Calculated properties

HSE06 predicts that near-interfacial O_i defect in a SiO2/Si3N4 stack (d = 3.0 Å from interface 1 into a-SiO2, bonding: 2 Si (q = 0), 2 Si (q = -2)) (remark: one site in one model; a metastable level; not converged with the cell's size; its depth differs with its charge; this method missed its lab check) has a (-1/-2) charge transition level above the VBM of amorphous Si3N4 of 1.58 eV, an E_CBM(a-Si3N4) − ε(-1/-2) of 2.86 eV, a (-1/-2) charge transition level above the VBM of amorphous SiO2 of 3.97 eV and an E_CBM(a-SiO2) − ε(-1/-2) of 3.50 eV.